First-principles data

SOGGA11-X gives KNa2Au3SbP (R3m, no. 160) ((0001) biaxial strain, ε = -0.8%) a calculated bandgap of 2.03 eV.